DFT results

Q: What does HSE give for double perovskite La<sub>2</sub>LiNbO<sub>6</sub> (under +4.5% shear between [001] and [010])?
A: The calculated smallest valence-to-conduction band gap at the same k-point is 5.159 eV, the ΔE vs. the undeformed cell is 5.515 meV atom⁻¹ and the shear component of the stress tensor is 3.043 GPa.

Q: What does rMS-RPBEl give for AlCuNiTi (F-43m) (under 4 GPa)?
A: The density of states N(E) averaged over approximately E<sub>F</sub> ± 0.2 eV is 0.496 states/eV per atom and the mean magnitude of the group velocity on the Fermi surface is 3.391 10⁵ m/s.